Computed values

Q: What does rev-vdW-DF2 give for C6H6(ad) → cyclo-CCHCHCHCHCH(ad) + H(ad) on iridium (100) (remark: this method missed its lab check)?
A: The activation barrier from the adsorbed reactant is 1.35 eV and the energy of the transition state relative to the gas-phase reactant is -1.76 eV.

Q: What does RPBE//rev-vdW-DF2 give for the reaction Ru(cymene)(tmm)* → Ru(CH2C(CH)CH2)(cymene)* + H* on Ru(0001) precovered with 7.5 NH per nm² (1.59 nm² cell, cymene: p-cymene, tmm: trimethylenemethane) (remark: the layer has a lower arrangement that the search missed; the reactant is unbound in this method, so this means little)?
A: The activation barrier from the adsorbed reactant is 1.60 eV.

Task: estimate the RPBE//rev-vdW-DF2 result for the reaction Mo(PhEt)2* → Mo(PhEt)* + PhEt* on Mo(110) precovered with 9.1 NH per nm² (1.75 nm² cell, PhEt: ethylbenzene) (remark: the program warned about an electronic state; the layer has a lower arrangement that the search missed; the path may rise further; only an estimate, as no saddle converged; the reactant is unbound in this method, so this means little).
Answer: activation barrier from the adsorbed reactant 3.09 eV

Task: estimate the rev-vdW-DF2 result for the elementary step SiBr3CH3* → SiBr2CH3* + Br* on Si-terminated MoSi2(10-11) (hexagonal phase) (remark: this method missed its lab check; the surface itself rearranges).
Answer: activation barrier from the adsorbed reactant 0.73 eV and energy of the transition state relative to the gas-phase reactant 0.17 eV

Q: What does RPBE//rev-vdW-DF2 give for the reaction Al(N(CH3)2)2(acac)* → Al(N(CH3)2)(acac)* + N(CH3)2* on Al/Cu-terminated η2-CuAl(001) (axes b < c < a) (acac: acetylacetonate)?
A: The activation barrier from the adsorbed reactant is 0.35 eV and the energy of the transition state relative to the gas-phase reactant is -0.37 eV.

Task: estimate the rev-vdW-DF2 result for the reaction H2* → 2 H* on Rh(111) precovered with 1.9 hfac per nm² (1.57 nm² cell, hfac: hexafluoroacetylacetonate) (remark: this method missed its lab check on clean surfaces' barriers).
Answer: activation barrier from the adsorbed reactant 0.04 eV, reverse activation barrier from the separately adsorbed products 0.51 eV and energy of the transition state relative to the gas-phase reactant -0.40 eV

Q: What does r2SCAN+rVV10//rev-vdW-DF2 give for the reaction AlHCl* → AlH* + Cl* on Al-terminated D023-ZrAl3(110) (remark: the same calculation in rev-vdW-DF2 missed its lab check)?
A: The activation barrier from the adsorbed reactant is 0.30 eV.

Task: estimate the rev-vdW-DF2 result for the reaction Rh(CH2CHCH2)(CO)2* → Rh(CH2CHCH2)(CO)* + CO* on Si-terminated MnP-type RhSi(011) (axes b < a < c) precovered with 7.6 Cl per nm² (A = 1.58 nm²) (remark: this method missed its lab check on clean surfaces' barriers; the layer rearranges into a higher form than its reference, and a lower one may exist).
Answer: activation barrier from the adsorbed reactant 0.22 eV and energy of the transition state relative to the gas-phase reactant -1.02 eV